Calculated properties

- Fe3Pt2PdNi6 (Pmm2): DFT (PBEsol) longest Pt–neighbour distance in the first coordination sphere 2.672 Å
- ZrPtS4 (P2/m), -0.5% uniaxial strain along [001]: r2SCAN+D3(BJ) longest Pt–neighbour distance in the first coordination sphere 2.436 Å, mean transverse normal strain 0.105 %
- ordered LaPtSi0.5Ge1.5 (Amm2): DFT (r2SCAN) longest Pt–neighbour distance in the first coordination sphere 2.549 Å
- Mo3RuIrPt (Amm2): DFT (r2SCAN) longest Pt–neighbour distance in the first coordination sphere 2.845 Å
- C6H10Cl4N4Pt (P-1), at 3 GPa: HSE06+D3 longest Pt–neighbour distance in the first coordination sphere 2.289 Å, volumetric change -14.54 %
- PtCuF4 (Immm), +1.5% uniaxial strain along [100]: DFT (r2SCAN) longest Pt–neighbour distance in the first coordination sphere 1.988 Å, mean transverse normal strain -0.320 %
- TiSn2PtS8 (Cm), at 4 GPa: r2SCAN+rVV10 longest Pt–neighbour distance in the first coordination sphere 2.386 Å, volumetric change -9.007 %
- Fe5Co5PtNi (Imm2): DFT (PBEsol) longest Pt–neighbour distance in the first coordination sphere 3.009 Å
- HT-TiPtGe (Pnma), -1.5% biaxial strain in the (001) plane: DFT (r2SCAN) longest Pt–neighbour distance in the first coordination sphere 3.087 Å, lattice strain Δd/d0 of the (001) planes 1.307 %
- ZrPt2Se6 (C2/m), -1.2% biaxial strain in the (001) plane: HSE06+D3 longest Pt–neighbour distance in the first coordination sphere 2.568 Å
- Co3Pt2PdNi2 (Pmmm), +1.2% uniaxial strain along [001]: DFT (r2SCAN) longest Pt–neighbour distance in the first coordination sphere 2.710 Å, mean transverse normal strain -0.418 %
- C16H12N2O8PtS4 (P-1): r2SCAN+D3(BJ) longest Pt–neighbour distance in the first coordination sphere 2.310 Å
- PtCuAl (Imma), at 10 GPa: DFT (r2SCAN) longest Pt–neighbour distance in the first coordination sphere 3.003 Å, volumetric change -4.832 %
- TiNb5NiPt (Pmm2), +1.5% biaxial strain in the (100) plane: DFT (r2SCAN) longest Pt–neighbour distance in the first coordination sphere 2.928 Å, lattice strain Δd/d0 of the (100) planes -0.858 %
- La2Au2CuPt3 (Cm), -1.2% biaxial strain in the (001) plane: DFT (r2SCAN) longest Pt–neighbour distance in the first coordination sphere 3.162 Å, lattice strain Δd/d0 of the (001) planes 1.498 %
- NiPt (Pmma), at 3 GPa: DFT (r2SCAN) longest Pt–neighbour distance in the first coordination sphere 2.756 Å, volumetric change -1.290 %